DFT results

* YSc in C2/m: r2SCAN meta-GGA distance between nearest scandium atoms 3.22 Å, first-neighbor distance r(Y–Sc) 3.40 Å
* La2Rh3PtSn4 in P-4m2: r2SCAN meta-GGA first-neighbor distance r(Rh–Sn) 2.57 Å, first-neighbor distance r(Pt–Sn) 2.66 Å, first-neighbor distance r(La–Sn) 3.47 Å